rhombohedral Ba$_2$CuO$_2$F [R-3m, No. 166] by DFT (PBEsol) (remark: without LO-TO splitting) -> highest phonon wavenumber at q = 0 (without LO–TO splitting) 645 1/cm
tetragonal IrSn$_2$ [P4$_2$/mnm, No. 136] by optB86b-vdW -> calculated band gap E$_g$ 0.00 eV [experimental value: IrSn2 (Fm-3m): band gap 0 eV (a metal, no gap)]
monoclinic Sb$_2$BiPTe$_2$Se$_4$ [Cm, No. 8] by PET-MAD-S 1.6+D3(BJ) (machine-learned potential) -> V/N 28.8 A^3/atom
orthorhombic Ca$_2$Pd$_4$SiGeBi$_2$ [Amm2, No. 38] by DFT (PBEsol) -> ρ 8.094 g/cm^3, avg. NN distance r$_{NN}$ 2.622 Å, lattice constant a 6.376 Å, length of lattice vector b 6.191 Å, unit-cell edge length c 10.65 Å, avg. NN distance at the Bi site (5 neighbors) 2.743 Å